{"compound": "(100)-oriented Ge2SiO6 surface", "space_group": "C2/c, #15", "system": "terminated by a half layer of Ge2O2, with 2 O beneath", "method": "r2SCAN", "empty surface states below conduction bottom [eV]": 0.44, "tensile surface stress averaged over directions [N/m]": -0.5}
{"compound": "(01-12)-oriented MnSiF6 surface", "space_group": "R-3, #148", "system": "F-terminated, with 2 F beneath", "method": "r2SCAN+U", "empty surface states below conduction bottom [eV]": 0.14, "tensile surface stress averaged over directions [N/m]": 0.5}